Q: What does LAK on r2SCAN geometries give for an O atom (neighbours Ga at 1.87 Å (which has 4 O), Ga at 1.89 Å (4 O), Zn at 1.94 Å (4 O); 2.47 Å from the defect) at an O vacancy (charge +1; the missing O was bonded to 1 In, 1 Ga and 1 Zn; nearest metals Ga at 1.7 Å, Zn at 1.9 Å, In at 2.1 Å, Zn at 3.3 Å and In at 3.4 Å) in amorphous In-Ga-Zn-O (In:Ga:Zn = 2:1:2) (remark: a learned potential made the glass; this form is never the stable one in HSE06)?
A: The spin-up minus spin-down s-electron count in the atomic PAW sphere is 0.008 electrons and the p-electron spin moment of the atom within its PAW sphere is 0.049 electrons.

Q: What does r2SCAN with HSE06 band edges give for a nickel substitutional on silicon (NiSi) in ordered Ge0.25Si0.75 in P-4m2 (ordered alloy, 4-fold Si-coordinated 1c site, mean host bond length 2.36 Å, optimal growth conditions for incorporation on this site, μ(Ni) = -1.05 eV and μ(Si) = 0 eV with respect to the elements) (remark: the defect may not keep this charge in a larger cell; not checked against measurements)?
A: The charge-state -2 formation energy (E_F at the VB maximum) is 4.53 eV.

Q: What does r2SCAN+rVV10 give for polar orthorhombic (Pca21) ZrO2 with Sc on 6.25% of the cation sites and Nb on 6.25% of the cation sites (stress-free, one quasi-random Zr28Sc2Nb2O64 cell)?
A: The one third of the trace of the static dielectric tensor at fixed strain is 25.8, the static dielectric constant for E ∥ a (long axis), clamped cell is 22.0, the b-axis static k value at fixed strain is 27.7 and the κ along the polar axis c (static, fixed strain) is 27.6.

Q: What does r2SCAN+rVV10 give for the reaction SiH2* → SiH* + H* (decomposition of an adsorbed fragment; the group's H moves to a surface Ge atom that is bonded to its site) bridging neighbouring atoms of two dimers in one row (Ge and Ge) on otherwise clean Ge(001) surface in its 2×1 reconstruction under −1.5% in-plane strain (lateral cell area of 2.48 nm²)?
A: The ΔZPE‡ is -0.09 eV and the zero-point energy correction to the reaction energy is -0.03 eV.

Task: estimate the HSE result for interstitial H in the Si3N4/Si(001) interface region (depth 0.5 Å in Si (interface 1), bonded to 1 N in charge state +1 and to 1 Si in charge state -1) (remark: one site in one model; the H stays a proton, with its electrons on the stack's own atoms; its depth differs with its charge; this method missed its lab check).
Answer: spacing of the (q/q−1) and (q+1/q) charge transition levels, U_eff = ε(q/q−1) − ε(q+1/q), at q = 0 -0.54 eV

Task: estimate the transition-state theory on r2SCAN+rVV10 result for the reaction [C4H6O2]H* + RuO4 → [C4H6O2]ORuO2(OH)* at a full inhibitor layer of butanoic acid (bound by nPrCOOH → C4H7O2* + ½ H2; 6.1 per nm²) on bare copper(111) (supercell area 1.48 nm², p_gas = 10 Pa) (remark: not checked against measurements; an unconfirmed saddle; the adsorbed precursor is ionized, so this holds only at about one per cell; with estimated vibrations).
Answer: log10(r_net / s⁻¹) per site at 150 °C, competing reactions neglected -6.7, log10(r_net / s⁻¹) per site at 250 °C, competing reactions neglected -5.4 and log10(r_net / s⁻¹) per site at 350 °C, competing reactions neglected -4.5

Task: estimate the LAK on r2SCAN geometries result for an In atom (neighbours O at 2.03, 2.05, 2.17, 2.19 and 2.43 Å; H at 2.31 Å; nearest metal Zn at 2.91 Å; 2.31 Å from the defect) at interstitial H (charge 0; as H on metal; nearest metals Zn at 1.8 Å, In at 2.3 Å, In at 2.8 Å, Zn at 3.0 Å and Ga at 3.1 Å) in amorphous In-Ga-Zn-O (In:Ga:Zn = 3:1:2) (remark: a learned potential made the glass; the structure isn't a minimum in HSE06; the isotropic part lacks core polarization; this form is never the stable one in HSE06).
Answer: isotropic hyperfine parameter a for In-115 -133 MHz, smallest-magnitude eigenvalue of the In-115 hyperfine matrix -123 MHz, A_mid(¹¹⁵In) (hyperfine principal value of intermediate magnitude) -136 MHz and largest-magnitude principal value of the ¹¹⁵In hyperfine tensor -140 MHz

Q: What does ωB97M-V//ωB97X-D3(BJ) give for electron-impact polar dissociation of Ni(C2H4) gas to Ni⁻ + C2H4⁺ (remark: not checked against measurements; unsure, as CCSD(T) disagrees)?
A: The thermochemical reaction threshold ΔE(0 K) is 10.24 eV.

Task: estimate the rev-vdW-DF2 result for the reaction NiCl2* + Si* → NiCl* + SiCl* on Ni/Si-terminated NiSi(111) (remark: this method puts whole depositions too far uphill).
Answer: Δ_rE for separately adsorbed species -0.37 eV

Task: estimate the BEEF-vdW on rev-vdW-DF2 geometries result for an ordered monolayer of the carboxylic acid C12H24O2 (R-COOH → RCOO* + ½ H2, R = undecyl) on bare Mo(110) (4.77 molecules per nm², 1 per cell) (remark: this kind of calculation missed its lab check; such changes were mostly too negative; a carboxylate has bent over, and binds through its carbon too).
Answer: work function difference (coated minus uncoated) -0.63 eV

Task: estimate the HSE06 ΔSCF result for a Si atom (bonded to 2 Si at 2.40 to 2.41 Å and 1 Ge at 2.42 Å; 0.0 Å from the defect's centre; 0.5 Å into the Si0.5Ge0.5 from the interface) at a Si dangling bond (backed by two Si and one Ge) (charge -1; 0.5 Å into the Si0.5Ge0.5 from the interface) in a stack of SiO2 on Si0.5Ge0.5(001) pseudomorphic to Si (remark: atoms' shifts narrowly missed their lab check; one small model of the interface; the alloy is an ordered stand-in; the frozen core made Si's shifts 12% too large in test molecules).
Answer: Si 2p CLS vs. the same atom with the defect absent -1.47 eV

Task: estimate the HSE result for polar orthorhombic (Pca21) ZrO2 with Ge on 6.25% of the cation sites and uncompensated vacancies on 1.56% of the O sites (stress-free, one quasi-random Zr30Ge2O63 cell) (remark: not checked against measurements).
Answer: one third of the trace of the static dielectric tensor at fixed strain 25.6, direction-averaged optical permittivity 4.68, static dielectric constant for E ∥ a (long axis), clamped cell 21.6, b-axis static k value at fixed strain 26.9 and κ along the polar axis c (static, fixed strain) 28.4

Q: What does RPBE-D3(0) on r2SCAN+rVV10 geometries give for an isolated He atom on suspended monolayer h-BN with one B monovacancy (remark: r2SCAN+rVV10 missed its lab check on the few such cases measured)?
A: The adsorption energy at the physisorption minimum (negative for binding) is -0.029 eV.

Task: estimate the r2SCAN on HSE06 geometries result for a vacancy–hydrogen defect pair (V_Si–H_i) in 3C-SiC (3C polytype, charge 0, spin 3/2, about C3v symmetry, nucleus: C with 4 Si at 1.88 to 1.89 Å, 2.91 Å from the atom with the most spin, mean of 6 alike) (remark: a state with opposed spins is lower; not HSE06's ground state).
Answer: spin-up minus spin-down electron count in the atom's Voronoi cell 0.044 electrons

Task: estimate the rev-vdW-DF2 result for a bilayer of MoSSe (S-Mo-Se from the bottom) midway between AbA BcB and AbA CaC stacking (sites lettered from the bottom, anions in capitals) (remark: not checked against measurements; sensitive to the choice of valence shells).
Answer: energy measured from that of the AbA BcB registry 20.78 meV per unit cell and interlayer gap Δz between the interfacial atomic planes 3.203 Å

Task: estimate the r2SCAN + transition-state theory result for an O vacancy in amorphous Ga2O3 (180-atom sample no. 4) (remark: a learned potential made the glass; not checked against measurements; corrected for the glass's own relaxation; a lower path may be missing).
Answer: trap-limited defect diffusivity at 100 °C as log10(D in cm²/s), E_F at the CBM, trapping in charge state 0 -25.0, trap-limited defect diffusivity at 200 °C as log10(D in cm²/s), E_F at the CBM, trapping in charge state 0 -19.9, trap-limited defect diffusivity at 300 °C as log10(D in cm²/s), E_F at the CBM, trapping in charge state 0 -16.7 and trap-limited defect diffusivity at 400 °C as log10(D in cm²/s), E_F at the CBM, trapping in charge state 0 -14.4

Q: What does GGA-PBEsol give for substitutional indium (InIr) in fcc Ir in Fm-3m (remark: this method missed its lab check)?
A: The isotropic elastic dipole (positive for lattice expansion) is 10.9 eV.

Q: What does RPBE//r2SCAN+rVV10 give for the etch step (*O)3Si(CH3) + HCl(g) → (*O)2SiCl(CH3) + *OH (HCl breaking the Si-O back bond) on α-cristobalite SiO2(101) with 4.9 single silanols per nm² (1.63 nm² cell) (remark: not checked against measurements)?
A: The initial-state adsorption energy E_ad (negative for binding) is -0.10 eV, the E_rxn (product minus isolated reactants) is 0.60 eV and the ΔE_r for the best of the sites examined (separated reactants to product) is 0.57 eV.

Task: estimate the ωB97X-D3(BJ) result for the gas-phase reaction Al(CH3CH(CH3)O)(CH3)2 + SiH(NH2)3 → AlH(CH3CH(CH3)O)(CH3) + Si(CH3)(NH2)3 (second reactant: a molecular model of a hydride on nitride; surface modeled: silicon nitride) (remark: another of the model's groups binds in the highest saddle, which may lie too low).
Answer: ΔS‡ (298 K, 1 bar, singlet path, vs. separated reactants) -236.8 J/(mol K) and ΔZPE‡ (singlet, relative to separated reactants) 14.1 kJ/mol

Task: estimate the transition-state theory on r2SCAN+rVV10 result for tetrakis(dimethylamido)hafnium adsorbed on a full inhibitor layer of ethanol (bound by EtOH + OH* → C2H5O* + H2O; 4.7 per nm²) on amorphous Ta2O5 with 4.7 OH per nm² (1.27 nm² cell) (remark: not checked against measurements; one patch of a glass that a learned potential made; the slab has a lower form; with estimated vibrations).
Answer: Arrhenius activation energy for molecular desorption (250 °C) 1.15 eV, log10 of the pre-exponential factor for molecular desorption in s⁻¹ at 250 °C 23.7, base-10 logarithm of the rate constant for desorption of the intact molecule in s⁻¹ at 150 °C 10.0 and base-10 logarithm of the rate constant for desorption of the intact molecule in s⁻¹ at 250 °C 12.7

Q: What does DFT-LDA give for Al:HfO2 in the antipolar Pbca phase, 6.25 cation% Al, with compensating V_O on 1.56% of O sites (in-plane cell vectors of the polar phase's (001) plane scaled by 0% biaxial strain, own orientation of lowest energy, one special quasi-random Hf30Al2O63 cell) (remark: not checked against measurements)?
A: The energy relative to the polar orthorhombic Pca2_1 film is -2.2 meV per formula unit.

Task: estimate the ωB97M-V//ωB97X-D3(BJ) result for the gas-phase ion-pair formation e⁻ + AsH2(vinyl) → AsH2⁻ + C2H3⁺ + e⁻ (remark: not checked against measurements).
Answer: thermochemical reaction threshold ΔE(0 K) 10.29 eV

Q: What does B2GP-PLYP-D3(BJ)//ωB97X-D3(BJ) give for gaseous SiH2Ph (name: dihydrido(phenyl)silicon) (remark: not checked against measurements)?
A: The vertical IE is 7.37 eV, the adiabatic IE is 6.65 eV, the vertical EA is 0.97 eV, the AEA is 1.41 eV and the E(neutral) − E(anion) at the anion's equilibrium geometry is 1.86 eV.

Q: What does transition-state theory on r2SCAN+rVV10 give for butylphosphonic acid adsorbed on disordered RuO2/Ru(0001) with 3.8 OH nm⁻², a stand-in for ruthenium's native oxide (supercell area 1.57 nm², p_gas = 10 Pa) (remark: not checked against measurements; a lower, reacted state exists; one patch of a glass that a learned potential made)?
A: The log10 of the equilibrium fractional coverage by the intact molecule at 250 °C, ignoring reactions is 0.0.

Task: estimate the ωB97M-V//r2SCAN+rVV10 result for O3 adsorbed at aminated monoclinic HfO2(001) (bridging NH2: 3.8 nm⁻², bridging OH: 3.8 nm⁻²) (coverage 0.95 per nm², reacted: split into O2H (with H from the surface, on Hf) and NOH2 (with NH2 from the surface, unbound), 1 O-O bond opened) (remark: not checked against measurements; the surface is metastable, as it has a lower form; other products may be lower).
Answer: ΔE_ads, reactive, from the gas phase (exothermic < 0) -1.13 eV

Q: What does r2SCAN+rVV10//rev-vdW-DF2 give for CO2 adsorbed on W(110) (remark: the same calculation in rev-vdW-DF2 missed its lab check on binding energies)?
A: The harmonic-oscillator adsorption free energy at 10 Pa, 200 °C is -0.71 eV, the harmonic-oscillator adsorption free energy at 10 Pa, 300 °C is -0.46 eV and the harmonic-oscillator adsorption free energy at 10 Pa, 400 °C is -0.21 eV.

Task: estimate the B2GP-PLYP-D3(BJ)//ωB97X-D3(BJ) result for gaseous GaMe2(NH2) (name: amidodimethylgallium).
Answer: vertical IE 9.27 eV

Task: estimate the r²SCAN result for Ti at the coincidence interface of Ru(0001) with N-terminated TiN(111) (one solute atom per 1.01 nm², matched at 16:13 surface cells, rotated by 13.9°, TiN strained by 0.3% and 0.3%) (remark: this method missed its lab check; an idealized interface, with no sites tried inside the TiN).
Answer: Rice-Wang strengthening energy per solute atom (positive = strengthening, negative = embrittling), solute remaining on the TiN surface -0.59 eV and ΔW_sep (solute on the TiN fracture surface) -0.09 J/m2

Task: estimate the HSE result for a carbon–vacancy defect pair (CN–VN) in β-Si3N4 in P6_3/m (charge +1, spin 1/2, on the N site with 3 Si at a mean 1.74 Å and the N site with 3 Si at a mean 1.74 Å, about C1 symmetry, nucleus: Si with 4 N at 1.72 to 1.75 Å, 4.47 Å from the atom with the most spin) (remark: this charge is never the stable one).
Answer: spin-up minus spin-down electron count in the atom's Voronoi cell 0.003 electrons, site-projected net spin of s character (PAW sphere) 0.001 electrons and atomic p spin population ρ_p (PAW sphere) 0.002 electrons

Task: estimate the rev-vdW-DF2 result for SiH3I adsorbed on Si-terminated ZrSi2(021) (axes c < a < b) (remark: this method missed its lab check on binding energies).
Answer: harmonic-oscillator adsorption free energy at 10 Pa, 200 °C 0.65 eV, harmonic-oscillator adsorption free energy at 10 Pa, 300 °C 0.89 eV and harmonic-oscillator adsorption free energy at 10 Pa, 400 °C 1.13 eV

Task: estimate the r²SCAN result for Al2O3 in R-3c (α-Al2O3 structure type, tensile axis ∥ [10-10], other σ_ij = 0).
Answer: dilatation at 10.8% applied strain in tension 6.0 % and dilatation at 12.5% applied strain in tension 7.0 %

Q: What does HSE give for OH on an outer site of N in free-standing monolayer MoSi2N4 (remark: such values missed their lab check)?
A: The (1+/0) defect level above the top of the valence band is -0.02 eV, the (1+/0) defect level below the bottom of the conduction band is 2.31 eV and the vacuum-referenced (+1/0) charge transition level is -5.82 eV.